## Pb2STe (R3m)
r²SCAN results
formation enthalpy: -0.5 eV per atom

## VW5Mo6 (Immm)
PET-OMAD-S (machine-learned potential) results
formation enthalpy: 0.0 eV per atom

## CsRbNiBi2 (Cmcm)
r²SCAN results
mixing energy relative to Cs2NiBi2 and Rb2NiBi2 in the Cmcm structure: -11.73 meV per atom

## TlAsSe3 (P21), neutral Se vacancy (site 2 of 3), 40-atom cell
HSEsol results
calculated widest gap in the density of states around E_F: 1.413 eV
calculated occupied-unoccupied gap: 1.413 eV

## HfPd5Cu2 (C2/m), neutral Pd vacancy (next to 4 Cu, 2 Hf and 6 Pd), 32-atom cell, from the pure elements
r2SCAN+D3(BJ)+SOC results
remark: doubtful: it includes the strain energy of another functional's geometry
defect formation enthalpy ΔH_f: 2.2 eV

## Pb4S3Se(100) surface (Pmmn), 6.3 Å thin film
PBEsol results
work function: 4.3 eV

## Co3CuNi (Cm)
EAM (force field) results
compression modulus: 169 GPa

## Ca3PdZn8 (C2/m), Ca-site Na (16-fold site), sublattice concentration 1/9
optPBE-vdW results
DOS near E_F (about ±0.4 eV): 0.435 states/eV per atom